Within r²SCAN, hexagonal scandium niobium gallium carbide (ScNbGaC) [P6_3mc] is found to have an incompressibility of 140 GPa.